Formula & Space group & Case & Method & Remark & Result \\
\hline
shorted thin-film capacitor of wurtzite-structured Al0.67Sc0.33N(0001) with Al-terminated RhAl(001) as top and bottom electrodes & - & abrupt-interface single-domain slab with 8 cation planes, minority cations forming ordered zigzag chains, film lattice imposed in plane on CsCl-type RhAl & PBEsol on r²SCAN+rVV10 geometries & the same calculation in HSE06 missed its lab check; the electrode is strained by up to 5.3%; a band edge may be pinned at the Fermi level & electron Schottky barrier height with polarization pointing away from the interface 0.24 eV; electron Schottky barrier height with polarization pointing toward the interface 1.24 eV; Φp (P pointing away from the interface) 2.71 eV; depth of the valence-band maximum below the electrode Fermi level (P toward the interface) 1.70 eV \\
HfZrO4 & Pc & interstitial Mn, an ordered alloy, in the lowest form on its migration path & hybrid DFT (HSE06) & a rival form or path lies close; the supercell may bias an open shell's anisotropy; not checked against measurements & lowest eigenvalue of the elastic dipole tensor in charge state 0 (positive for lattice expansion) 9.8 eV; intermediate eigenvalue of the elastic dipole tensor in charge state 0 (positive for lattice expansion) 11.9 eV; largest principal value of the elastic dipole tensor in charge state 0 (positive for lattice expansion) 18.1 eV \\